DFT results

Q: What does HSE06 give for Ag6BiPSe8 (space group #216) (remark: doubtful: it includes the strain energy of another functional's geometry)?
A: The energy of mixing from Ag3BiSe4 and Ag3PSe4 in the P-43m structure is 19.83 meV/atom.